First-principles data

amorphous SiO2 surface with an OH density of 4.1 nm⁻², full inhibitor layer of trichloro(propyl)silane (bound by Si(nPr)Cl3 + H* → SiC3H7Cl2* + HCl), 2.8 molecules per nm² in a 1.45 nm² surface cell by optB88-vdW//r²SCAN+rVV10 (remark: r2SCAN+rVV10 missed its lab check on layers' densities and losses; one patch of a glass that a learned potential made; the slab has a lower form; this layer may not form) → reaction energy per molecule, averaged over the layer -0.67 eV, reaction energy of putting back the most weakly held molecule -0.61 eV